{"formula": "β-quartz-type AlO4P", "xc": "r²SCAN", "remark": "has imaginary modes", "most imaginary phonon frequency [cm-1]": -75, "highest phonon frequency [cm-1]": 1275, "highest longitudinal phonon frequency at gamma [cm-1]": 1272}
{"formula": "LuAl3C3", "sg": "P63/mmc", "xc": "r²SCAN", "remark": "has imaginary modes", "most imaginary phonon frequency [cm-1]": -89, "highest phonon frequency [cm-1]": 847}
{"formula": "AsTe", "sg": "C2, #5", "xc": "r2SCAN+rVV10", "remark": "has imaginary modes", "most imaginary phonon frequency [cm-1]": -12, "highest phonon frequency [cm-1]": 234}
{"formula": "As3FSr5", "sg": "I4/mcm, #140", "xc": "r2SCAN+rVV10", "remark": "has imaginary modes", "most imaginary phonon frequency [cm-1]": -24, "highest phonon frequency [cm-1]": 329, "highest longitudinal phonon frequency at gamma [cm-1]": 327}
{"formula": "InO3Y", "sg": "Pnma, #62", "xc": "r²SCAN", "remark": "has imaginary modes", "most imaginary phonon frequency [cm-1]": -30, "highest phonon frequency [cm-1]": 663, "highest longitudinal phonon frequency at gamma [cm-1]": 663}
{"formula": "β′-As2Te3", "sg": "P21/m", "xc": "r2SCAN+rVV10", "remark": "has imaginary modes", "most imaginary phonon frequency [cm-1]": -63, "highest phonon frequency [cm-1]": 208}
{"formula": "N3Sr2Ta", "sg": "Cmc2_1, #36", "xc": "r²SCAN", "remark": "has imaginary modes", "most imaginary phonon frequency [cm-1]": -15, "highest phonon frequency [cm-1]": 888, "highest longitudinal phonon frequency at gamma [cm-1]": 887}
{"formula": "CuMnO3F", "sg": "Imma", "xc": "r2SCAN+U", "remark": "has imaginary modes", "most imaginary phonon frequency [cm-1]": -49}